Calculated properties

crystal & system & functional & remark & result \\
\hline
reaction Al(hfac)(CH3)* → Al(CH3)* + hfac* on Al/Cu-terminated θ-CuAl2(101) & hfac: hexafluoroacetylacetonate & harmonic transition-state theory on RPBE//rev-vdW-DF2 & the saddle has no imaginary mode on a rigid slab & log10 of the forward rate constant in s⁻¹ (200 °C) 0.4; log10 of the forward rate constant in s⁻¹ (300 °C) 2.7; log10 of the forward rate constant in s⁻¹ (400 °C) 4.3 \\
Al₂O₃ (amorphous, 7.2 surface OH per nm²) & C atom (in a molecule with no bond to the surface; bonded to H, 2 C and Pt; one of 4 alike) of intact adsorbed Pt(MeCp)Me3, surface concentration Γ = 0.90 nm⁻² & PBEsol ΔSCF on r2SCAN+rVV10 geometries & not checked against measurements; one small patch, and a learned potential made the glass; the surface is metastable, as it has a lower form & core-level C 1s binding-energy shift (relative to C bonded to H, 2 C and Pt in gaseous Pt(MeCp)Me3, a mean over 4 such atoms) -0.84 eV \\